First-principles data

DFT-r2SCAN gives the (211) surface of Pd4P (space group P-421c) a specific surface energy of 1.4 J/m².